PET-OMAD-S (machine-learned potential) predicts that Sr6Se3TeS2 (space group #12) has a bulk modulus of 41 GPa.
PET-OMat-S+D3(BJ) (machine-learned potential) gives ordered ZnS0.8Te0.2 (space group #82) a bulk modulus of 69 GPa.
PET-MAD-S 1.6 (machine-learned potential) gives Ag2HgGeSe2Te2 (space group #42) a bulk modulus of 46 GPa.
PET-OMat-S (machine-learned potential) gives TiZrIn (space group #194) a bulk modulus of 97 GPa.